First-principles data

1. In2NAs in Pmc21, (110) surface, 6.7 Å film: DFT (PBEsol) electron affinity 4.31 eV
2. VRbBr3(10-10) surface in #194, 19.0 Å thick film: HSEsol electron affinity 1.53 eV